DFT results

## reaction Ru(CH3C(O)CHC(CH2)O)(acac)(CO)2* → Ru(acac)(CO)2* + CH3C(O)CHC(CH2)O* on Ru(0001), acac: acetylacetonate
rev-vdW-DF2 results
remark: this method missed its lab check; no saddle, as the path falls straight to the products
energy barrier of the proposed pathway from the adsorbed reactant: 0.39 eV

## reaction MoO2(acac)2* → MoO2(acac)* + acac* on Mo(111), acac: acetylacetonate
rev-vdW-DF2 results
remark: this method missed its lab check; no saddle, as the path falls straight to the products
energy barrier of the proposed pathway from the adsorbed reactant: 0.10 eV
highest energy on the proposed pathway, relative to the vapor-phase reactant: -6.78 eV